First-principles data

At the DFT-HSE06 level, an O vacancy with added H and OH near the interface of nitrided SiO2 on the polar faces of 4H-SiC (0.9 Å into the amorphous SiO2 from interface 1, the Si face, (0001), of 4H-SiC against nitrided SiO2) (remark: one site in one model; one charge is only metastable; a lower structure may be missing; its rebonding leaves an atom further out short of a bond; the defect moves or rebonds away from this site; this method missed its lab check) shows a thermodynamic transition level ε(+1/0) relative to the 4H-SiC valence band maximum of -0.26 eV.